DFT results

According to MACE-MPA-0 (machine-learned potential), Al1 Si3 Ti4 in I4/mmm has a formation energy of -0.53 eV per atom.
At the PBEsol level, B32 LiZn shows a formation energy of -0.19 eV per atom.
At the PBE level, MoC (molybdenum monocarbide) in F-43m (remark: doubtful: it includes the strain energy of another functional's geometry) shows a formation energy of 0.40 eV per atom. In experiments on MoC (phase not stated), the formation enthalpy is -2 kcal/mol, or -0.0434 eV/atom (298 K).
According to revPBE, a sheet of Pt2 S1 Se4 Te1 Ti1 (remark: doubtful: it includes the strain energy of another functional's geometry) has a formation energy of -0.51 eV per atom.
At the PBE level, B1 In3 N4 in P-43m (remark: doubtful: it includes the strain energy of another functional's geometry) shows a formation energy of 0.11 eV per atom.
At the r2SCAN level, a sheet of Ga3 In1 S1 Se1 Te2 shows a formation energy of -0.53 eV per atom.
At the MACE-MPA-0 (machine-learned potential) level, a sheet of Hf2 S1 Se2 Te1 in Pm (1 layer) (remark: doubtful: it includes the strain energy of another functional's geometry) shows a formation energy of -1.28 eV per atom.
According to SevenNet-l3i5 (machine-learned potential), As3 Sb1 in R-3m has a formation energy of 0.00 eV per atom.
At the MACE-MPA-0 (machine-learned potential) level, TiMoN2 in P-6m2 shows a formation energy of -0.92 eV per atom.
At the r2SCAN level, Nb1 O8 Ta2 W1 in Pmmm shows a formation energy of -2.60 eV per atom.
According to PBEsol+D3, As1 Ba1 Li2 Mg1 O8 P1 in P3 has a formation energy of -2.46 eV per atom.
At the MACE-MPA-0 (machine-learned potential) level, K1 La1 O6 Ti2 in I-42m shows a formation energy of -3.16 eV per atom.
At the r2SCAN level, Al1 As2 Ga4 In1 P4 in Cm (remark: doubtful: it includes the strain energy of another functional's geometry) shows a formation energy of -0.50 eV per atom.
According to r2SCAN, MnP-type PdSi in Pnma (remark: doubtful: it includes the strain energy of another functional's geometry) has a formation energy of -0.51 eV per atom. As measured, PdSi (Pnma) has a formation enthalpy of -54 kJ/mol, or -0.28 eV/atom.
At the r2SCAN level, Be2 Ga1 Ti3 in P-3m1 shows a formation energy of -0.23 eV per atom.
At the rev-vdW-DF2 level, Mo2 S8 Ta1 W1 in Cm shows a formation energy of -1.06 eV per atom.
According to r2SCAN, ordered Al<sub>0.25</sub>In<sub>0.75</sub>Sb in P-43m has a formation energy of -0.24 eV per atom.
According to PBEsol, Cd1 In4 O8 Zn1 in F-43m has a formation energy of -1.57 eV per atom.
According to PBE, PtNiGeSi in Pmn21 (remark: doubtful: it includes the strain energy of another functional's geometry) has a formation energy of -0.44 eV per atom.
At the LDA level, MgCd4Zn3O8 in Pm (remark: doubtful: it includes the strain energy of another functional's geometry) shows a formation energy of -1.57 eV per atom.
At the r2SCAN level, Ag2 Pd1 Sn1 in Pmmn shows a formation energy of -0.17 eV per atom.
At the r2SCAN level, a sheet of Hf2 S8 Ti1 Zr1 shows a formation energy of -1.72 eV per atom.
According to PBEsol, Hf1 Ni2 Si2 in I4/mmm has a formation energy of -0.83 eV per atom.
At the PBEsol level, Sc2Hf2CuAg3 in I4mm shows a formation energy of -0.11 eV per atom.